Q: What does DFT-LDA give for ordered Ge0.5Si0.5O2 (space group P1) (P1 order with 25% unlike pairs) (remark: doubtful: it includes the strain energy of another functional's geometry)?
A: The energy relative to the C2 ordering with 75% unlike pairs is -7.162 meV per atom.